DFT results

compound  space group  system  experiment  method  remark  result
Li2NiIn  F-43m  -1.2% biaxial strain in the (111) plane  -  r2SCAN meta-GGA  -  DOS within ~0.2 eV of EF 0.433 states/eV per atom; mean magnitude of the group velocity on the Fermi surface 7.256 10⁵ m/s
Bi₂RuFeO₆  R3, no. 146  (0001) biaxial strain, ε = +3%  -  TPSS  doubtful: it includes the strain energy of another functional's geometry  E(ε) − E(0) 7.231 meV/atom
KLi₄NbO₅  P1̄, no. 2  (001) biaxial strain, ε = +3%  -  DFT (PBEsol)  doubtful  electron effective mass m* 3.55 m₀
InNa₃O₂  Pmmm, no. 47  -  -  r²SCAN+D4  -  DOS within ~0.4 eV of EF 0.224 states/eV per atom
WNbMo₂  P2/m, no. 10  -  -  SevenNet-l3i5 (machine-learned potential)  -  VRH shear modulus G 54.86 GPa; Hill-averaged Young's modulus 153.2 GPa; Poisson's ratio (Hill) 0.396; polycrystalline P-wave velocity 5.198 km s⁻¹; polycrystalline transverse sound velocity 2.157 km s⁻¹; ΘD (elastic) 285.4 K
TiTaNb₅N₇  I4mm, no. 107  pressure: 2 GPa  -  PET-MAD-S 1.6 (machine-learned potential)  -  atomic volume 10.5 Å^3/atom
VSe2  -  sheet  -  DFT-LDA  -  magnetic moment 0.25 μB per atom
SrAl₂Si₂  P3̄m1, no. 164  -  -  CHGNet 0.3.0 (machine-learned potential)  -  lowest q = 0 optical phonon frequency ν_opt (minus sign if imaginary) 77.39 cm^-1
ZnCdIn₄Se₈  C2, no. 5  +0.5% uniaxial strain parallel to [001]  -  r2SCAN meta-GGA  -  electron effective mass m* 0.15 m₀
CrSn₉O₂₀  C2/m, no. 12  -  -  PBE+U  -  formation energy from the elements -2.08 eV per atom
lead chloride (PbCl₂)  Fm3̄m, no. 225  -  -  DFT (PBEsol)  -  hole conductivity effective mass (directional harmonic mean) 1.323 m₀
HgBi₂TiO₆  P4mm, no. 99  pressure: 4 GPa  -  DFT-LDA  -  calculated Eg^dir 2.034 eV
Hf₃Nb₂CN₄  R3̄m, no. 166  -  -  PET-OMAD-S (machine-learned potential)  without LO-TO splitting  top zone-centre optical mode 663 cm^-1
gamma′-Fe₄C  Pm3̄m, no. 221  +2.4% uniaxial strain parallel to [110]  -  DFT (PBE)  -  ρ_calc 7.306 g cm⁻³; avg. NN distance rNN 2.029 angstrom; shortest Fe–neighbor distance in the first coordination shell 1.875 angstrom; longest Fe–X distance (X = first-shell neighbor) 2.724 angstrom; average strain perpendicular to the loading direction -0.938 %
TiO2  Pnma  -  TiO2 (anatase, I41/amd): smallest direct gap 3.5 eV  HSE06 hybrid DFT  -  calculated Eg^dir 4.984 eV
TiMo  R-3m  -  -  DFT (PBE)  -  DOS within ~0.2 eV of EF 1.267 states/eV per atom; ΔE relative to Cmme 189.9 meV/atom